## diffusive transport of nitrogen in the bulk of molybdenum
r2SCAN results
remark: this method missed its lab check
migration barrier of the interstitial N: 0.79 eV

## N diffusion along the coincidence interface of Cu(111) with N-terminated TiN(111), matched at 4:3 surface cells, rotated by 30°, TiN strained by -2.4% and -2.4%
RPBE results
remark: the same calculation in r2SCAN missed its lab check; an idealized interface
migration barrier of the interstitial N (along [-101]): 0.82 eV
migration barrier of the interstitial N (along [1-21]): 0.82 eV

## N grain-boundary diffusion in fcc Au along the Σ5 (210)[001] symmetric tilt boundary
r2SCAN results
remark: this method missed its lab check
migration barrier of the interstitial N (along [001]): 0.52 eV

## N diffusion along the (21-31) twin boundary in hcp Ru
r2SCAN results
remark: this method missed its lab check
migration barrier of the interstitial N (along [-12-1-3]): 0.56 eV
migration barrier of the interstitial N (in the plane, perpendicular to [-12-1-3]): 1.31 eV